Sr5(BO3)3Cl (C2221, #20); DFT (r2SCAN); highest polar longitudinal frequency 1357 cm-1
MgCd4Se5 (R3m); r2SCAN and r2SCAN+rVV10; highest polar longitudinal frequency 318 cm-1
Bi2Cu(SeO3)4 (P21/c, #14); r2SCAN and HSE06; highest polar longitudinal frequency 842 cm-1
Ag5AuF8 (I-4, #82); DFT (r2SCAN); highest polar longitudinal frequency 544 cm-1
Ba2MnTe3 (Pnma, #62); r2SCAN+rVV10 and HSE06; highest polar longitudinal frequency 201 cm-1
YCuS2 (P2/m); DFT (r2SCAN); highest polar longitudinal frequency 333 cm-1
AgZn2InS4 (I-42m, #121); DFT (r2SCAN); highest polar longitudinal frequency 356 cm-1
βII-Li2MnSiO4; r2SCAN+U and HSE06; highest polar longitudinal frequency 1002 cm-1
RbGaH2AsO4F3 (C2/c, #15); DFT (r2SCAN); highest polar longitudinal frequency 3281 cm-1
Gd3NCl6 (P-1, #2); r2SCAN and HSE06; highest polar longitudinal frequency 566 cm-1
InSb3S6 (P21/m, #11); r2SCAN and r2SCAN+rVV10; highest polar longitudinal frequency 340 cm-1
Ba2LaSbO6 (R-3, #148); DFT (r2SCAN); highest polar longitudinal frequency 680 cm-1
CaAs2O6 (P-31m, #162); DFT (r2SCAN); highest polar longitudinal frequency 786 cm-1
Ca5(AsO4)3F (P-1); DFT (r2SCAN); highest polar longitudinal frequency 903 cm-1
YP5O14 (C2/c); DFT (r2SCAN); highest polar longitudinal frequency 1401 cm-1
ZnCoON (P4/nmm, #129); r2SCAN and HSE06; highest polar longitudinal frequency 732 cm-1
SrCa3O4 (Pm-3m, #221); DFT (r2SCAN); highest polar longitudinal frequency 545 cm-1
NaEr(SO4)2 (P21/m, #11); DFT (r2SCAN); highest polar longitudinal frequency 1314 cm-1
CaP (P-62m, #189); DFT (r2SCAN); highest polar longitudinal frequency 332 cm-1
CrH2P3O10·2H2O (P2/c); r2SCAN+U+rVV10 and HSE06; highest polar longitudinal frequency 3754 cm-1
BiScO4 (P2/c, #13); DFT (r2SCAN); highest polar longitudinal frequency 689 cm-1
ilmenite-type TiSnO3 (R-3, #148); r2SCAN and r2SCAN+rVV10; highest polar longitudinal frequency 741 cm-1
BaCa(O2)2 (P-1); DFT (r2SCAN); highest polar longitudinal frequency 457 cm-1
ZrGeTe3Se (Cmc21); r2SCAN and r2SCAN+rVV10; highest polar longitudinal frequency 251 cm-1
Sr3(BO3)2 (Pnnm, #58); DFT (r2SCAN); highest polar longitudinal frequency 1342 cm-1
LaAlO3 (I4/mcm, #140); DFT (r2SCAN) (remark: has imaginary modes); highest polar longitudinal frequency 729 cm-1
monoclinic InTaO4; DFT (r2SCAN); highest polar longitudinal frequency 812 cm-1
MgSiAsP (Cc, #9); DFT (r2SCAN); highest polar longitudinal frequency 498 cm-1
γ-MgH2 (Pbcn); DFT (r2SCAN); highest polar longitudinal frequency 1413 cm-1
CrF4 (C2/c, #15); r2SCAN+U+rVV10 and HSE06; highest polar longitudinal frequency 831 cm-1
Ag2B2Se3S (C2, #5); DFT (r2SCAN); highest polar longitudinal frequency 647 cm-1
MgZn3O4 (Pmn21); DFT (r2SCAN); highest polar longitudinal frequency 630 cm-1